Calculated properties

Compound & System & Method & Remark & Result \\
\hline
polar orthorhombic (Pca21) Hf0.5Zr0.5O2 with Zn on 3.12% of the cation sites and W on 3.12% of the cation sites & stress-free, one quasi-random Hf15Zr15ZnWO64 cell & LDA & not checked against measurements & calculated band gap (counting any defect levels) 2.43 eV \\
interstitial H in amorphous In-Hf-Zn-O with an In:Hf:Zn atomic ratio of 3:1:2 & charge -1, with H bonded to In at 1.77 Å, Zn at 1.85 Å, and 2.31 Å from the nearest O & r2SCAN & a learned potential made the glass; this method's wavenumbers just missed their lab check & highest-frequency H vibrational mode (harmonic) 1642 cm⁻¹; net charge on H by Bader partitioning -0.37 e \\